{"formula": "tetragonal Zn2PS4", "sg": "I-42m", "xc": "PET-OMat-S (machine-learned potential)", "lowest optical phonon frequency at Γ (imaginary shown as negative) [cm⁻¹]": -50.76}